formula & case & theory & remark & result \\
\hline
a free-standing (001) film of 6 cation layers cut from polar orthorhombic (Pca21) HfO2 & polar axis c, in-plane lattice relaxed, with areas as cut, with 1 × (OH⁻ added on the positive face and H⁺ added on the negative face) per 26 Å² cell & one-shot HSE06 on r2SCAN+rVV10 orbitals and geometries & not checked against measurements; sensitive to the arrangement of H; the k-mesh can miss a band edge & E$_{vac}$ − E$_{CBM}$(bulk) at the positive polar face 1.36 eV; electron affinity from the bulk CBM at the negative polar surface 1.23 eV \\
a free-standing (111) film of 2 cation layers cut from polar orthorhombic (Pca21) Hf0.5Zr0.5O2 & polar axis c, Hf and Zr in alternate planes, with 4 H2O taken up on each face per 45 Å² cell & HSE06 on r2SCAN+rVV10 geometries & not checked against measurements; some molecules are loosely bound and turn easily; sensitive to the arrangement of H; the k-mesh can miss a band edge & E$_{vac}$ − E$_{CBM}$(bulk) at the positive polar face 0.75 eV; electron affinity from the bulk CBM at the negative polar surface 1.12 eV \\
a free-standing (010) film of 6 cation layers cut from antipolar orthorhombic (Pbca) ZrO2 & indexed on a 10.1 × 5.3 × 5.1 Å cell, with 2 × (O replaced by 2 F) on each face per 51 Å² cell & r2SCAN+rVV10 & not checked against measurements; the k-mesh can miss a band edge & χ (bulk CBM, two-surface average) 3.96 eV \\